Relaxed structures from a DFT study of P on C's site next to Sc on Si's site in SiC (P63mc)

They can include metastable forms and reference structures, such as a clean host or a free molecule. Learned potentials proposed many of the starting structures, and made any amorphous part.

A periodic cell (C79PScSi79), relaxed in HSE06:
160
Lattice="-6.1558 10.6622 0 7.6948 -2.6655 -10.0772 -12.3116 -5.3311 0" pbc="T T T"
Si -1.534 -2.633 -10.076
Si -3.083 -0.01 -10.076
P -10.771 2.665 -8.317
C -6.183 -5.288 -8.192
C -3.044 -5.279 -8.19
C -7.694 -2.665 -8.189
C -4.62 -2.664 -8.193
C 1.512 -2.662 -8.185
C 4.555 -2.666 -8.196
C -1.534 -2.638 -8.183
C -9.207 -0.043 -8.192
C -6.151 0 -8.19
C -3.077 -0.007 -8.184
C 0.002 0.007 -8.186
C 3.074 -0.001 -8.186
C -1.542 2.639 -8.185
C -7.631 2.67 -8.188
C -4.59 2.663 -8.188
C 1.54 2.666 -8.185
C -6.154 5.333 -8.189
C -3.084 5.327 -8.194
C -0.03 5.279 -8.196
Si -0.012 -3.552 -7.558
Si -6.171 -3.531 -7.556
Si -3.063 -3.518 -7.561
Si -7.679 -0.912 -7.556
Si -4.617 -0.892 -7.564
Si 1.531 -0.884 -7.553
Si 4.612 -0.888 -7.558
Si -6.112 1.778 -7.556
Si -3.072 1.766 -7.554
Si 0.005 1.773 -7.551
Si 3.08 1.778 -7.561
Si -7.685 4.448 -7.551
Si -4.617 4.44 -7.56
Si -1.559 4.408 -7.565
Si 1.539 4.441 -7.558
Si -3.119 7.106 -7.565
Si -4.613 -6.015 -7.505
Si -1.529 -0.874 -7.547
Si -9.052 1.679 -7.503
Si -0.181 7.004 -7.508
C -7.685 -6.225 -5.668
C -9.231 -3.552 -5.667
C -6.16 -3.551 -5.66
C -3.083 -3.549 -5.67
C -10.772 -0.876 -5.668
C -7.693 -0.892 -5.661
C -4.624 -0.893 -5.673
C -6.145 1.776 -5.66
C -3.077 1.774 -5.663
C -7.694 4.443 -5.657
C -4.618 4.441 -5.663
C -1.544 4.441 -5.675
C -6.161 7.107 -5.665
C -3.081 7.104 -5.675
C -1.532 -0.881 -5.644
C 1.535 -0.885 -5.649
C -12.338 1.762 -5.641
C -9.203 1.766 -5.637
C 0.004 1.774 -5.647
C -10.77 4.472 -5.64
Si -10.767 -2.652 -5.054
Si -1.548 -2.67 -5.051
Si -3.091 -0.005 -5.052
Si 3.091 -0.003 -5.055
Si -10.772 2.665 -5.066
Si -1.541 2.673 -5.052
Si -4.613 7.99 -5.054
Si -6.161 -5.322 -5.025
Si -7.696 -2.666 -5.032
Si -4.621 -2.665 -5.039
Si -9.228 -0.008 -5.024
Si -6.156 -0.002 -5.038
Si 0.003 0.003 -4.993
Si -7.676 2.67 -5.022
Si -4.611 2.665 -5.033
Si -9.224 5.342 -5.025
Si -6.154 5.332 -5.035
Si -3.08 5.33 -5.043
Si -0.007 5.319 -5.028
Si -1.553 7.997 -5.028
C -9.195 -5.34 -3.182
C -4.622 -2.669 -3.151
C -10.761 -2.628 -3.181
C -6.168 -0.001 -3.152
C -3.116 -0.012 -3.18
C -10.774 2.663 -3.169
C -1.545 2.696 -3.181
C -3.075 5.333 -3.158
C -7.722 7.971 -3.179
C -4.592 7.976 -3.182
C -7.695 -2.665 -3.144
C -12.314 -0.002 -3.146
C -9.232 0.008 -3.146
C -13.851 2.666 -3.146
C -7.688 2.671 -3.141
C -4.616 2.667 -3.145
C -12.303 5.331 -3.145
C -9.233 5.324 -3.147
C -6.152 5.332 -3.147
C 0.003 0.002 -3.046
Si -10.653 -4.374 -2.554
Si -1.654 0.951 -2.553
Si -6.157 8.756 -2.553
Si -7.674 -4.442 -2.509
Si -12.311 -1.777 -2.523
Si -9.223 -1.758 -2.508
Si -6.158 -1.775 -2.516
Si -3.084 -1.781 -2.525
Si -13.852 0.888 -2.518
Si -10.775 0.89 -2.522
Si -7.698 0.895 -2.515
Si -4.64 0.888 -2.513
Si -9.237 3.548 -2.521
Si -15.388 3.556 -2.523
Si -12.308 3.552 -2.521
Si -6.153 3.558 -2.51
Si -3.083 3.567 -2.514
Si -10.765 6.217 -2.516
Si -7.7 6.202 -2.51
Si -4.607 6.21 -2.515
C -10.502 -4.287 -0.719
Sc 0.006 0.005 -0.673
C -1.8 1.03 -0.719
C -6.161 8.591 -0.718
C -12.31 -1.785 -0.629
C -6.154 -1.773 -0.623
C -9.203 -1.718 -0.618
C -13.849 0.891 -0.625
C -10.781 0.888 -0.627
C -7.706 0.909 -0.624
C -4.68 0.886 -0.622
C -9.246 3.534 -0.627
C -15.391 3.56 -0.629
C -12.306 3.552 -0.625
C -6.158 3.557 -0.619
C -3.097 3.59 -0.623
C -13.784 6.218 -0.62
C -10.752 6.216 -0.624
C -7.721 6.166 -0.621
C -4.592 6.188 -0.623
C -9.233 8.884 -0.632
Si -7.687 -2.661 -0.004
Si -10.727 -2.627 -0.014
Si -15.388 0.002 0
Si -12.315 -0.004 -0.007
Si -6.188 0.004 0.001
Si -3.133 0.014 -0.019
Si -13.849 2.668 -0.006
Si -7.695 2.673 -0.001
Si -4.623 2.666 -0.004
Si -1.575 2.691 -0.015
Si -12.277 5.329 -0.001
Si -9.239 5.301 0
Si -6.153 5.33 -0.003
Si -15.331 5.351 -0.013
Si -7.708 7.943 -0.018
Si -10.771 7.995 -0.007
Si -4.609 7.955 -0.015

A periodic cell (C79PScSi79, charge +1, net moment 1 μB), relaxed in HSE06:
160
Lattice="-6.1558 10.6622 0 7.6948 -2.6655 -10.0772 -12.3116 -5.3311 0" pbc="T T T"
Si 0.013 -5.323 -10.074
Si -3.051 -5.239 -10.054
Si 1.51 -2.662 -10.076
Si -1.539 -2.629 -10.072
Si -3.083 -0.009 -10.075
Si -7.6 2.643 -10.053
Si -4.583 2.656 -10.074
P -10.757 2.674 -8.322
C -6.183 -5.289 -8.191
C -3.045 -5.275 -8.179
C -7.696 -2.665 -8.191
C -4.621 -2.663 -8.191
C 1.513 -2.662 -8.186
C 4.558 -2.666 -8.198
C -1.534 -2.64 -8.183
C -9.208 -0.042 -8.19
C -6.152 -0.001 -8.189
C -3.077 -0.006 -8.183
C 0.002 0.007 -8.187
C 3.074 -0.001 -8.187
C -1.542 2.642 -8.186
C -7.628 2.667 -8.177
C -4.592 2.663 -8.188
C 1.539 2.666 -8.186
C -6.154 5.333 -8.188
C -3.085 5.327 -8.193
C -0.029 5.282 -8.197
Si -0.01 -3.55 -7.556
Si -6.172 -3.529 -7.555
Si -3.064 -3.508 -7.55
Si -7.679 -0.913 -7.555
Si -4.616 -0.89 -7.56
Si 1.531 -0.885 -7.556
Si 4.611 -0.889 -7.559
Si -3.071 1.766 -7.554
Si 0.004 1.774 -7.555
Si 3.079 1.778 -7.564
Si -4.615 4.44 -7.557
Si -1.56 4.409 -7.564
Si 1.538 4.44 -7.559
Si -3.118 7.105 -7.564
Si -4.617 -6.011 -7.494
Si -1.529 -0.872 -7.548
Si -9.051 1.674 -7.492
Si -6.105 1.772 -7.546
Si -7.68 4.451 -7.543
Si -0.18 7.005 -7.515
C -7.683 -6.226 -5.67
C -9.23 -3.552 -5.67
C -6.159 -3.55 -5.661
C -3.082 -3.547 -5.665
C -10.771 -0.874 -5.67
C -7.692 -0.891 -5.661
C -4.623 -0.893 -5.671
C 1.537 -0.885 -5.651
C -6.145 1.776 -5.656
C -3.077 1.775 -5.663
C -7.694 4.443 -5.655
C -4.618 4.441 -5.663
C -1.543 4.442 -5.674
C -6.16 7.107 -5.664
C -3.08 7.105 -5.674
C -1.532 -0.881 -5.643
C -12.333 1.765 -5.648
C -9.203 1.767 -5.633
C 0.003 1.776 -5.65
C -10.769 4.473 -5.635
Si -3.091 -0.003 -5.052
Si 3.094 -0.004 -5.069
Si -10.771 2.666 -5.063
Si -1.542 2.674 -5.054
Si 1.545 2.683 -5.068
Si -4.613 7.989 -5.055
Si -6.16 -5.321 -5.025
Si -7.694 -2.664 -5.038
Si -4.621 -2.663 -5.037
Si -1.545 -2.668 -5.049
Si -9.226 -0.008 -5.025
Si -6.155 -0.002 -5.036
Si 0.004 0.004 -5.01
Si -7.675 2.67 -5.018
Si -4.61 2.666 -5.032
Si -9.223 5.344 -5.021
Si -6.153 5.333 -5.034
Si -3.08 5.33 -5.044
Si -0.007 5.321 -5.032
Si -1.551 7.996 -5.032
C -9.19 -5.341 -3.187
C -4.621 -2.668 -3.15
C -10.759 -2.621 -3.186
C -6.166 -0.001 -3.151
C -3.111 -0.012 -3.177
C -10.774 2.663 -3.168
C -1.545 2.695 -3.178
C -3.075 5.333 -3.158
C -7.719 7.977 -3.175
C -4.594 7.978 -3.179
C -7.694 -2.664 -3.147
C -12.313 -0.001 -3.148
C -9.232 0.009 -3.146
C -13.85 2.666 -3.147
C -7.689 2.671 -3.14
C -4.616 2.667 -3.145
C -12.302 5.33 -3.146
C -9.232 5.326 -3.145
C -6.153 5.332 -3.147
C 0.013 0.009 -3.045
Si -10.66 -4.377 -2.627
Si -1.652 0.95 -2.552
Si -6.157 8.759 -2.551
Si -7.668 -4.439 -2.523
Si -12.315 -1.773 -2.529
Si -9.218 -1.754 -2.522
Si -6.155 -1.774 -2.517
Si -3.085 -1.781 -2.524
Si -13.854 0.887 -2.52
Si -10.775 0.891 -2.523
Si -7.696 0.896 -2.516
Si -4.638 0.889 -2.514
Si -9.237 3.549 -2.52
Si -15.386 3.551 -2.529
Si -12.307 3.552 -2.522
Si -6.153 3.558 -2.51
Si -3.085 3.567 -2.516
Si -10.765 6.218 -2.517
Si -7.7 6.203 -2.51
Si -4.609 6.208 -2.517
C -10.408 -4.232 -0.746
Sc 0.058 0.036 -0.674
C -1.772 1.003 -0.71
C -6.171 8.63 -0.708
C -12.317 -1.786 -0.63
C -6.156 -1.774 -0.623
C -9.204 -1.734 -0.626
C -13.854 0.888 -0.626
C -10.784 0.886 -0.627
C -7.707 0.901 -0.625
C -4.674 0.885 -0.624
C -12.31 3.55 -0.625
C -9.247 3.535 -0.626
C -15.397 3.555 -0.629
C -6.16 3.555 -0.62
C -3.096 3.582 -0.624
C -13.799 6.226 -0.628
C -10.762 6.216 -0.625
C -7.722 6.173 -0.622
C -4.6 6.193 -0.625
C -9.24 8.881 -0.632
Si -12.32 0.004 -0.003
Si -3.133 0.004 -0.017
Si -13.847 2.66 -0.002
Si -7.698 2.672 -0.001
Si -4.626 2.664 -0.004
Si -1.578 2.684 -0.008
Si -9.241 5.303 0.001
Si -6.158 5.328 -0.002
Si -3.08 5.331 0
Si -7.717 7.948 -0.016
Si -10.775 7.993 -0.005
Si -4.618 7.956 -0.008

A periodic cell (C79PScSi79), relaxed in HSE06:
160
Lattice="-6.1558 10.6622 0 7.6948 -2.6655 -10.0772 -12.3116 -5.3311 0" pbc="T T T"
P -10.77 2.667 -8.318
C -6.181 -5.286 -8.193
C -3.042 -5.278 -8.191
C -7.693 -2.664 -8.189
C -4.618 -2.662 -8.194
C 1.513 -2.66 -8.186
C 4.557 -2.665 -8.197
C -1.532 -2.637 -8.184
C -9.205 -0.042 -8.192
C -6.149 0.002 -8.191
C -3.075 -0.005 -8.184
C 0.004 0.009 -8.187
C 3.076 0 -8.187
C -1.54 2.641 -8.186
C -7.629 2.671 -8.189
C -4.588 2.665 -8.189
C 1.542 2.667 -8.186
C -6.152 5.335 -8.19
C -3.082 5.328 -8.195
C -0.028 5.28 -8.197
Si -0.01 -3.551 -7.558
Si -6.169 -3.529 -7.557
Si -3.061 -3.517 -7.562
Si -7.678 -0.91 -7.557
Si -4.615 -0.89 -7.564
Si 1.533 -0.883 -7.553
Si 4.614 -0.887 -7.559
Si -6.11 1.779 -7.557
Si -3.07 1.767 -7.555
Si 0.007 1.774 -7.552
Si 3.082 1.779 -7.562
Si -7.684 4.45 -7.552
Si -4.615 4.441 -7.561
Si -1.558 4.409 -7.566
Si 1.541 4.442 -7.559
Si -3.117 7.108 -7.566
Si -4.612 -6.014 -7.505
Si -1.527 -0.873 -7.548
Si -9.051 1.681 -7.504
Si -0.179 7.005 -7.509
C -7.684 -6.224 -5.669
C -9.229 -3.551 -5.668
C -6.158 -3.549 -5.661
C -3.081 -3.548 -5.671
C -10.77 -0.875 -5.669
C -7.691 -0.89 -5.661
C -4.622 -0.892 -5.673
C -6.144 1.777 -5.661
C -3.076 1.775 -5.664
C -7.692 4.444 -5.657
C -4.616 4.442 -5.664
C -1.542 4.443 -5.675
C -6.159 7.108 -5.666
C -3.08 7.105 -5.675
C -1.531 -0.88 -5.645
C 1.537 -0.883 -5.649
C -12.336 1.763 -5.642
C -9.202 1.767 -5.638
C 0.005 1.776 -5.648
C -10.768 4.474 -5.64
Si -9.219 -5.332 -5.056
Si -10.765 -2.65 -5.055
Si -1.546 -2.668 -5.052
Si -3.09 -0.004 -5.053
Si -10.77 2.667 -5.067
Si -1.54 2.674 -5.053
Si -4.611 7.991 -5.055
Si -6.159 -5.321 -5.025
Si -7.694 -2.664 -5.033
Si -4.619 -2.663 -5.039
Si -9.226 -0.007 -5.025
Si -6.154 0 -5.039
Si 0.005 0.005 -4.994
Si -7.674 2.671 -5.022
Si -4.609 2.667 -5.034
Si -9.223 5.343 -5.026
Si -6.152 5.334 -5.036
Si -3.078 5.331 -5.044
Si -0.005 5.32 -5.029
Si -1.551 7.998 -5.029
C -9.194 -5.338 -3.183
C -4.62 -2.667 -3.151
C -10.759 -2.626 -3.182
C -6.166 0.001 -3.153
C -3.114 -0.011 -3.181
C -10.772 2.664 -3.17
C -1.544 2.698 -3.182
C -3.073 5.334 -3.159
C -7.72 7.973 -3.18
C -4.59 7.978 -3.183
C -7.694 -2.664 -3.145
C -12.312 -0.001 -3.147
C -9.231 0.009 -3.147
C -13.849 2.667 -3.146
C -7.687 2.673 -3.142
C -4.615 2.668 -3.146
C -12.301 5.332 -3.146
C -9.231 5.326 -3.147
C -6.151 5.334 -3.147
C 0.004 0.004 -3.047
Si -10.651 -4.372 -2.554
Si -1.652 0.952 -2.554
Si -6.156 8.757 -2.553
Si -7.672 -4.441 -2.51
Si -12.309 -1.776 -2.524
Si -9.222 -1.757 -2.509
Si -6.156 -1.774 -2.516
Si -3.082 -1.779 -2.526
Si -13.85 0.889 -2.518
Si -10.773 0.891 -2.522
Si -7.696 0.897 -2.515
Si -4.638 0.889 -2.514
Si -9.236 3.549 -2.522
Si -15.386 3.557 -2.524
Si -12.306 3.554 -2.522
Si -6.151 3.559 -2.511
Si -3.081 3.568 -2.515
Si -10.763 6.219 -2.516
Si -7.699 6.204 -2.511
Si -4.605 6.211 -2.515
C -10.5 -4.286 -0.72
Sc 0.008 0.006 -0.674
C -1.798 1.031 -0.72
C -6.159 8.592 -0.719
C -12.309 -1.783 -0.63
C -6.152 -1.771 -0.623
C -9.201 -1.717 -0.619
C -13.848 0.892 -0.626
C -10.779 0.889 -0.628
C -7.704 0.91 -0.625
C -4.678 0.888 -0.623
C -9.244 3.535 -0.627
C -15.39 3.562 -0.63
C -12.304 3.553 -0.626
C -6.156 3.559 -0.62
C -3.095 3.592 -0.623
C -13.783 6.22 -0.62
C -10.75 6.218 -0.625
C -7.719 6.168 -0.622
C -4.59 6.19 -0.624
C -9.232 8.886 -0.633
Si -7.685 -2.66 -0.005
Si -10.725 -2.625 -0.014
Si -15.386 0.003 -0.001
Si -12.313 -0.002 -0.008
Si -9.227 0.034 0.001
Si -6.187 0.006 0
Si -3.131 0.015 -0.02
Si -13.848 2.67 -0.007
Si -10.776 2.657 0
Si -7.693 2.674 -0.002
Si -4.621 2.668 -0.005
Si -1.573 2.693 -0.016
Si -12.275 5.331 -0.002
Si -9.237 5.302 0
Si -6.151 5.331 -0.004
Si -15.329 5.353 -0.014
Si -7.706 7.944 -0.019
Si -10.769 7.997 -0.008
Si -4.608 7.956 -0.016
